strontium oxyorthosilicate (Sr<sub>3</sub>SiO<sub>5</sub>) in I4/mcm, No. 140 by r2SCAN -> highest polar longitudinal frequency 1005 cm-1